Calculated properties

LC-ωPBE-D3(BJ)/SMD//B3LYP-D4 run on wet-etch step in which the Ge-O bond of the SiGe oxide model Ge(OH)F2-OSiH3 is acid-hydrolyzed with aqueous H3O⁺, 3 added explicit waters, c(etchant) = 1 mol/L, along the associative path (remark: this method missed its lab check; probably too high, as the hydronium must stay beside the bond) finished: G_rel of the reactant complex (RC) at 25 °C, with the infinitely separated reactants set to zero = 35.8 kJ/mol, Gibbs free energy of the first transition state (Ge-O bond formation) relative to the separated reactants at 25 °C = 54.5 kJ/mol, relative Gibbs energy of intermediate 1 (adduct, 25 °C, separated reactants = 0) = 21.9 kJ/mol, ΔG(separated reactants → TS2) at 25 °C with 2 H transfers in TS2 = 44.1 kJ/mol, Gibbs free energy of the second intermediate (adduct) relative to the separated reactants at 25 °C = 34.7 kJ/mol, Gibbs free energy change at 25 °C from the isolated reactants to the third transition state (transfer of hydrogen) = 35.2 kJ/mol
ωB97M-V/SMD//B3LYP-D4 run on tin-oxo resist model compound Sn(CH3)2(OH)-OSn(OH)2CH3 undergoing Sn–O cleavage by HCl in aqueous medium, explicit solvation by 3 extra waters, 1 molar etchant in preassociated form, bond from metal to entering group formed first (remark: this method missed its lab check; includes the metal's uptake of water; the metal may hold too few waters; forms with a further bridge, which can be much lower, were left out) finished: G_rel of the reactant complex (RC) at 25 °C, with the infinitely separated reactants set to zero = -53.7 kJ/mol, Gibbs energy with respect to the infinitely separated reactants of the intermediate with the bond intact and a new group other than water coordinated to the metal at 25 °C = -57.3 kJ/mol, Gibbs energy ΔG of the post-reactive complex relative to the reactants at infinite separation (25 °C) = -46.4 kJ/mol
PBE0-D3(BJ)/SMD//B3LYP-D4 run on In-O bond breaking by HF(aq) in In2O3 modeled as an In(OH)F(H2O)-OIn(OH)2(H2O) cluster, 3 additional explicit H₂O, etchant at 1 mol L⁻¹, path starting with binding of the new group at the metal center (remark: this method missed its lab check; includes the metal's uptake of water; the metal may hold too few waters; forms with a further bridge, which can be much lower, were left out) finished: G_rel of the reactant complex (RC) at 25 °C, with the infinitely separated reactants set to zero = -66.0 kJ/mol, Gibbs free energy of the first transition state (In-F bond formation) relative to the separated reactants at 25 °C = -23.5 kJ/mol
ωB97M-V/C-PCM//B3LYP-D4 run on Si-Si scission by OH⁻(aq) (Si model cluster: SiH(SiH3)2-SiH3), 4 added explicit waters, c(etchant) = 1 mol/L, along the associative path (remark: this method missed its lab check) finished: G_rel of the reactant complex (RC) at 25 °C, with the infinitely separated reactants set to zero = 39.0 kJ/mol, Gibbs free energy of the first transition state (Si-O bond formation) relative to the separated reactants at 25 °C = 44.4 kJ/mol, relative Gibbs energy of intermediate 1 (adduct, 25 °C, separated reactants = 0) = 36.0 kJ/mol, G(TS2) − G(separated reactants) for the Si–Si bond-breaking step at 25 °C = 54.8 kJ/mol, relative free energy of the bond-cleaved second intermediate bearing a new group on its center (25 °C, sum of isolated reactants set to zero) = 44.5 kJ/mol, Gibbs free energy change at 25 °C from the isolated reactants to the third transition state (transfer of hydrogen) = 44.9 kJ/mol
LC-ωPBE-D3(BJ)/SMD//B3LYP-D4 run on Ga-N bond breaking by HCl(aq) in GaN modeled as a Ga(OH)2(H2O)-NHGa(OH)2(H2O) cluster, explicit solvation by 3 extra waters, 1 molar etchant in preassociated form, bond from metal to entering group formed first (remark: this method missed its lab check; includes the metal's uptake of water; the metal may hold too few waters; forms with a further bridge, which can be much lower, were left out) finished: G_rel of the reactant complex (RC) at 25 °C, with the infinitely separated reactants set to zero = -31.0 kJ/mol
LC-ωPBE-D3(BJ)/SMD//B3LYP-D4 run on aqueous-phase oxidation of GeH2(SiH3)-SiH3 (a model cluster for SiGe) with H2O2 at the Ge-Si bond, microsolvated by 6 additional H2O, c(etchant) = 1 mol/L, oxidation in multiple steps (remark: this method missed its lab check) finished: G_rel of the reactant complex (RC) at 25 °C, with the infinitely separated reactants set to zero = 26.7 kJ/mol, Gibbs free energy of the first transition state (Si-O bond formation) relative to the separated reactants at 25 °C = 96.0 kJ/mol, Gibbs free energy of the first intermediate (bond intact) relative to the separated reactants at 25 °C = 92.7 kJ/mol, Gibbs free energy of TS2 (Ge–Si bond cleavage) relative to the separated reactants at 25 °C = 148.1 kJ/mol, G_IM2 − ΣG(isolated reactants) at 25 °C (bond-cleaved intermediate with the vacated site unoccupied) = 119.0 kJ/mol, Gibbs energy of the third transition state relative to the separated reactants (Ge-O forms, O-O breaks and H transfer, 25 °C) = 149.9 kJ/mol
DLPNO-CCSD(T)/CBS//B3LYP-D4 plus ωB97M-V/SMD solvation run on HF-induced splitting of the Si–N bond in a water-solvated silicon nitride cluster (Si(NH2)2(OH)-NHSiH3), 2 added explicit waters, c(etchant) = 1 mol/L, along the associative path (remark: this method missed its lab check) finished: G_rel of the reactant complex (RC) at 25 °C, with the infinitely separated reactants set to zero = 4.4 kJ/mol, Gibbs free energy of the first transition state (Si-O bond formation) relative to the separated reactants at 25 °C = 24.2 kJ/mol, relative Gibbs energy of intermediate 1 (adduct, 25 °C, separated reactants = 0) = 5.1 kJ/mol, Gibbs free energy of the second intermediate (adduct) relative to the separated reactants at 25 °C = -4.6 kJ/mol, free energy of adduct intermediate IM3 with respect to the isolated reactants at 25 °C = -28.9 kJ/mol, G(TS4) − G(separated reactants) for Si–F bond formation at 25 °C = 11.8 kJ/mol
ωB97M-V/SMD//B3LYP-D4 run on the aqueous oxidation of the Si-H bond of Si(OSiH3)(SiH3)2-H (a cluster model of silicon's native oxide) by H2O2 with F⁻, 3 further explicit waters, etchant at 1 mol/L, its parts already together, multistep oxidation (remark: this method missed its lab check) finished: G_rel of the reactant complex (RC) at 25 °C, with the infinitely separated reactants set to zero = 27.0 kJ/mol, ΔG_TS1 vs. isolated reactants (Si–O bond making plus 2 H transfers, T = 25 °C) = 53.9 kJ/mol, Gibbs free energy change for forming the intermediate adduct from the separated reactants at 25 °C = 41.2 kJ/mol, TS2 free energy relative to the sum of the isolated reactants (H-O forms as Si-H and O-O break with H transfer, T = 25 °C) = 98.7 kJ/mol, Gibbs energy ΔG of the post-reactive complex relative to the reactants at infinite separation (25 °C) = -418.1 kJ/mol